At the DFT-r2SCAN level, Na2GeS3 (P2_1/c, No. 14) shows a hydrostatic pressure coefficient of the energy gap of 59.8 meV/GPa, a theoretical hydrostatic deformation potential of the gap (dE_g/dlnV) of -1.25 eV, a theoretical hydrostatic deformation potential of the lowest direct gap (dE/d ln V) of -1.25 eV and a bulk modulus of 20.9 GPa.
At the DFT-r2SCAN level, AgScSe2 (P-42_1m, No. 113) shows a hydrostatic pressure coefficient of the energy gap of -18.3 meV/GPa, a theoretical hydrostatic deformation potential of the gap (dE_g/dlnV) of 1.20 eV, a theoretical hydrostatic deformation potential of the lowest direct gap (dE/d ln V) of 1.34 eV and a bulk modulus of 65.5 GPa.
According to r²SCAN+rVV10, Rb4SnS4 (P-43n, No. 218) has a hydrostatic pressure coefficient of the energy gap of 132 meV/GPa, a theoretical hydrostatic deformation potential of the gap (dE_g/dlnV) of -3.01 eV, a theoretical hydrostatic deformation potential of the lowest direct gap (dE/d ln V) of -3.01 eV and a bulk modulus of 22.8 GPa.
At the r²SCAN+U level, Ag(VO)2(PO4)2 (P2_1/c, No. 14) shows a hydrostatic pressure coefficient of the energy gap of 13.0 meV/GPa, a theoretical hydrostatic deformation potential of the gap (dE_g/dlnV) of -1.05 eV, a theoretical hydrostatic deformation potential of the lowest direct gap (dE/d ln V) of -1.01 eV, a logarithmic volume derivative of the magnetic moment of 0.19 and a bulk modulus of 80.9 GPa.
According to r²SCAN+rVV10, Sr5Bi2Sb2 (Cmce, No. 64) has a hydrostatic pressure coefficient of the energy gap of -47.2 meV/GPa, a theoretical hydrostatic deformation potential of the gap (dE_g/dlnV) of 1.62 eV, a theoretical hydrostatic deformation potential of the lowest direct gap (dE/d ln V) of 1.01 eV and a bulk modulus of 34.3 GPa.
According to DFT-r2SCAN, Sr2Pb2DyCu3O8 (P4/mmm, No. 123) (remark: 4f levels left out; 4f moments left out) has a hydrostatic pressure coefficient of the energy gap of -1.6 meV/GPa, a theoretical hydrostatic deformation potential of the gap (dE_g/dlnV) of 0.18 eV, a logarithmic volume derivative of the magnetic moment of 0.28 and a bulk modulus of 114 GPa.
According to r²SCAN+rVV10, ordered W0.25Mo0.75TeSe (P3m1, No. 156) has a hydrostatic pressure coefficient of the energy gap of 53.2 meV/GPa, a theoretical hydrostatic deformation potential of the gap (dE_g/dlnV) of -1.96 eV, a theoretical hydrostatic deformation potential of the lowest direct gap (dE/d ln V) of -1.96 eV and a bulk modulus of 36.8 GPa.
At the DFT-r2SCAN level, Ba4Nb2O9 (P-3m1, No. 164) shows a hydrostatic pressure coefficient of the energy gap of 21.7 meV/GPa, a theoretical hydrostatic deformation potential of the gap (dE_g/dlnV) of -1.82 eV, a theoretical hydrostatic deformation potential of the lowest direct gap (dE/d ln V) of -0.54 eV and a bulk modulus of 84.1 GPa.
According to r²SCAN+U, MnCrV4O12 (P1, No. 1) has a hydrostatic pressure coefficient of the energy gap of -9.3 meV/GPa, a theoretical hydrostatic deformation potential of the gap (dE_g/dlnV) of 0.64 eV, a theoretical hydrostatic deformation potential of the lowest direct gap (dE/d ln V) of 0.85 eV, a logarithmic volume derivative of the magnetic moment of 0.05 and a bulk modulus of 68.2 GPa.
According to DFT-r2SCAN, CsMgAsO4 (R-3, No. 148) has a hydrostatic pressure coefficient of the energy gap of 88.7 meV/GPa, a theoretical hydrostatic deformation potential of the gap (dE_g/dlnV) of -4.05 eV, a theoretical hydrostatic deformation potential of the lowest direct gap (dE/d ln V) of -4.33 eV and a bulk modulus of 45.7 GPa.
According to r²SCAN+rVV10, AgBSe2 (P2_1, No. 4) has a hydrostatic pressure coefficient of the energy gap of -138 meV/GPa, a theoretical hydrostatic deformation potential of the gap (dE_g/dlnV) of 2.69 eV, a theoretical hydrostatic deformation potential of the lowest direct gap (dE/d ln V) of 2.88 eV and a bulk modulus of 19.5 GPa.
At the r²SCAN+rVV10 level, Rb2MoS4 (Pnma, No. 62) shows a hydrostatic pressure coefficient of the energy gap of -61.9 meV/GPa, a theoretical hydrostatic deformation potential of the gap (dE_g/dlnV) of 1.16 eV, a theoretical hydrostatic deformation potential of the lowest direct gap (dE/d ln V) of 1.16 eV and a bulk modulus of 18.8 GPa.
According to DFT-r2SCAN, SnB4S7 (Pmn2_1, No. 31) has a hydrostatic pressure coefficient of the energy gap of -13.7 meV/GPa, a theoretical hydrostatic deformation potential of the gap (dE_g/dlnV) of 0.81 eV, a theoretical hydrostatic deformation potential of the lowest direct gap (dE/d ln V) of 0.14 eV and a bulk modulus of 58.8 GPa.
According to r²SCAN+rVV10, BaAg2SiSe2S2 (C2) has a hydrostatic pressure coefficient of the energy gap of -38.2 meV/GPa, a theoretical hydrostatic deformation potential of the gap (dE_g/dlnV) of 1.59 eV, a theoretical hydrostatic deformation potential of the lowest direct gap (dE/d ln V) of 1.98 eV and a bulk modulus of 41.7 GPa.
At the r²SCAN+rVV10 level, Ti3TeS8 (R-3m, No. 166) shows a hydrostatic pressure coefficient of the energy gap of -66.7 meV/GPa, a theoretical hydrostatic deformation potential of the gap (dE_g/dlnV) of 1.90 eV, a theoretical hydrostatic deformation potential of the lowest direct gap (dE/d ln V) of 4.93 eV and a bulk modulus of 28.4 GPa.
According to r²SCAN+rVV10, ZnInGaSe3S (P1, No. 1) has a hydrostatic pressure coefficient of the energy gap of 51.5 meV/GPa, a theoretical hydrostatic deformation potential of the gap (dE_g/dlnV) of -2.20 eV, a theoretical hydrostatic deformation potential of the lowest direct gap (dE/d ln V) of -2.20 eV and a bulk modulus of 42.7 GPa.
At the r²SCAN+rVV10 level, GeF4 (I-43m, No. 217) shows a hydrostatic pressure coefficient of the energy gap of -126 meV/GPa, a theoretical hydrostatic deformation potential of the gap (dE_g/dlnV) of 1.83 eV, a theoretical hydrostatic deformation potential of the lowest direct gap (dE/d ln V) of 1.64 eV and a bulk modulus of 14.5 GPa.
According to DFT-r2SCAN, type III KGdP4O12 has a hydrostatic pressure coefficient of the energy gap of 111 meV/GPa, a theoretical hydrostatic deformation potential of the gap (dE_g/dlnV) of -5.75 eV, a theoretical hydrostatic deformation potential of the lowest direct gap (dE/d ln V) of -5.70 eV, a logarithmic volume derivative of the magnetic moment of 0.00 and a bulk modulus of 51.9 GPa.
At the r²SCAN+rVV10 level, C8H16Au2N8Zn (C2/m, No. 12) shows a hydrostatic pressure coefficient of the energy gap of -314 meV/GPa, a theoretical hydrostatic deformation potential of the gap (dE_g/dlnV) of 4.04 eV, a theoretical hydrostatic deformation potential of the lowest direct gap (dE/d ln V) of 4.04 eV and a bulk modulus of 12.9 GPa.
At the DFT-r2SCAN level, SrPd4O8 (R-3m, No. 166) shows a hydrostatic pressure coefficient of the energy gap of -22.7 meV/GPa, a theoretical hydrostatic deformation potential of the gap (dE_g/dlnV) of 1.75 eV, a theoretical hydrostatic deformation potential of the lowest direct gap (dE/d ln V) of 1.62 eV, a logarithmic volume derivative of the magnetic moment of 0.06 and a bulk modulus of 77.2 GPa.
At the r²SCAN+rVV10 level, TlSn2Br5 (I4/mcm, No. 140) shows a hydrostatic pressure coefficient of the energy gap of -73.0 meV/GPa, a theoretical hydrostatic deformation potential of the gap (dE_g/dlnV) of 1.35 eV, a theoretical hydrostatic deformation potential of the lowest direct gap (dE/d ln V) of 2.44 eV and a bulk modulus of 18.6 GPa.
At the r²SCAN+U level, ZnMn3F8 (C222, No. 21) shows a hydrostatic pressure coefficient of the energy gap of 2.9 meV/GPa, a theoretical hydrostatic deformation potential of the gap (dE_g/dlnV) of -0.14 eV, a theoretical hydrostatic deformation potential of the lowest direct gap (dE/d ln V) of -0.23 eV, a logarithmic volume derivative of the magnetic moment of 0.04 and a bulk modulus of 47.4 GPa.
According to r²SCAN+rVV10, C4H15NO12Si5 (P2_1, No. 4) has a hydrostatic pressure coefficient of the energy gap of 149 meV/GPa, a theoretical hydrostatic deformation potential of the gap (dE_g/dlnV) of -5.04 eV, a theoretical hydrostatic deformation potential of the lowest direct gap (dE/d ln V) of -5.06 eV and a bulk modulus of 33.8 GPa.
At the DFT-r2SCAN level, kesterite Cu2ZnGeSe4 shows a hydrostatic pressure coefficient of the energy gap of 50.9 meV/GPa, a theoretical hydrostatic deformation potential of the gap (dE_g/dlnV) of -3.46 eV, a theoretical hydrostatic deformation potential of the lowest direct gap (dE/d ln V) of -3.46 eV and a bulk modulus of 67.9 GPa.
At the DFT-r2SCAN level, K6Na15Tl18H (Pm-3) shows a hydrostatic pressure coefficient of the energy gap of -16.6 meV/GPa, a theoretical hydrostatic deformation potential of the gap (dE_g/dlnV) of 0.30 eV, a theoretical hydrostatic deformation potential of the lowest direct gap (dE/d ln V) of -0.32 eV and a bulk modulus of 17.9 GPa.
At the DFT-r2SCAN level, Mg3Si9B36C (R3m, No. 160) shows a hydrostatic pressure coefficient of the energy gap of 2.9 meV/GPa, a theoretical hydrostatic deformation potential of the gap (dE_g/dlnV) of -0.50 eV, a theoretical hydrostatic deformation potential of the lowest direct gap (dE/d ln V) of -0.50 eV and a bulk modulus of 168 GPa.
At the DFT-r2SCAN level, LaPtAlO6 (P312, No. 149) shows a hydrostatic pressure coefficient of the energy gap of -8.6 meV/GPa, a theoretical hydrostatic deformation potential of the gap (dE_g/dlnV) of 1.26 eV, a theoretical hydrostatic deformation potential of the lowest direct gap (dE/d ln V) of 1.83 eV, a logarithmic volume derivative of the magnetic moment of 0.43 and a bulk modulus of 147 GPa.
At the r²SCAN+rVV10 level, β-K2SO4-type Rb2ZnBr4 shows a hydrostatic pressure coefficient of the energy gap of 34.8 meV/GPa, a theoretical hydrostatic deformation potential of the gap (dE_g/dlnV) of -0.50 eV, a theoretical hydrostatic deformation potential of the lowest direct gap (dE/d ln V) of -0.50 eV and a bulk modulus of 14.4 GPa.
According to r²SCAN+rVV10, C8H8AgF3N4O3S (P-1, No. 2) has a hydrostatic pressure coefficient of the energy gap of -105 meV/GPa, a theoretical hydrostatic deformation potential of the gap (dE_g/dlnV) of 1.63 eV, a theoretical hydrostatic deformation potential of the lowest direct gap (dE/d ln V) of 1.47 eV and a bulk modulus of 15.6 GPa.
At the r²SCAN+rVV10 level, SrYCuTeSe2 (Cmcm, No. 63) shows a hydrostatic pressure coefficient of the energy gap of -1.5 meV/GPa, a theoretical hydrostatic deformation potential of the gap (dE_g/dlnV) of 0.07 eV, a theoretical hydrostatic deformation potential of the lowest direct gap (dE/d ln V) of -0.32 eV and a bulk modulus of 43.4 GPa.
At the r²SCAN+U level, Mg(VO)2(PO4)2 (P2_1/c, No. 14) shows a hydrostatic pressure coefficient of the energy gap of -21.2 meV/GPa, a theoretical hydrostatic deformation potential of the gap (dE_g/dlnV) of 2.10 eV, a theoretical hydrostatic deformation potential of the lowest direct gap (dE/d ln V) of 2.07 eV, a logarithmic volume derivative of the magnetic moment of 0.23 and a bulk modulus of 99.1 GPa.
According to r²SCAN+rVV10, C16H40Br6Mg4O5 (I-4, No. 82) has a hydrostatic pressure coefficient of the energy gap of 165 meV/GPa, a theoretical hydrostatic deformation potential of the gap (dE_g/dlnV) of -1.66 eV, a theoretical hydrostatic deformation potential of the lowest direct gap (dE/d ln V) of -1.66 eV and a bulk modulus of 10.0 GPa.